Simulation summary

clean ruthenium (0001) surface, reaction HfCp(NMe2)3 → Hf(C5H5)(NMe2)2* + NMe2* (HfCp(NMe2)3 = (cyclopentadienyl)tris(dimethylamido)hafnium) at a full inhibitor layer of ethanol (bound by EtOH → C2H5O* + ½ H2; 5.7 per nm²), 1.57 nm² of surface per supercell
functional: r²SCAN+rVV10
remark: an unconfirmed saddle; includes a rearrangement of the surface; the inhibitors move aside, over an unknown barrier
reacting Hf-N distance at the transition state: 3.05 Å
reacting N-Ru distance at the transition state: 3.61 Å

clean copper (111) surface, reaction HfCp(NMe2)3 → Hf(C5H5)(NMe2)2* + NMe2* (HfCp(NMe2)3 = (cyclopentadienyl)tris(dimethylamido)hafnium) at a full inhibitor layer of 1,3-dimethylimidazol-2-ylidene (bound by IMe → C5H7N2* + ½ H2; 3.4 per nm²), less one molecule per cell,, 1.48 nm² of surface per supercell
functional: r²SCAN+rVV10
remark: the inhibitors move aside, over an unknown barrier
reacting Hf-N distance at the transition state: 3.41 Å
reacting N-Cu distance at the transition state: 2.06 Å

clean tungsten (110) surface, reaction Hf(NMe2)4 → Hf(NMe2)3* + NMe2* (Hf(NMe2)4 = tetrakis(dimethylamido)hafnium) at a full inhibitor layer of ethanol (bound by EtOH → C2H5O* + ½ H2; 6.7 per nm²), 1.48 nm² of surface per supercell
functional: r²SCAN+rVV10
remark: the inhibitors move aside, over an unknown barrier
reacting Hf-N distance at the transition state: 2.80 Å
reacting N-W distance at the transition state: 3.21 Å

a-Si3N4 surface bearing 4.3 NH2 groups and 4.3 NH groups per nm², reaction N-H* + HfCl4 → N-HfCl3* + HCl at a full inhibitor layer of acetic acid (bound by AcOH + NH2* → C2H3O2* + NH3; 4.3 per nm²), less one molecule per cell,, 1.16 nm² of surface per supercell
functional: r²SCAN+rVV10
remark: one patch of a glass that a learned potential made; the slab has a lower form
reacting Hf-N distance at the transition state: 2.07 Å
reacting N-H distance at the transition state: 1.95 Å
reacting Hf-Cl distance at the transition state: 2.93 Å
reacting H-Cl distance at the transition state: 1.32 Å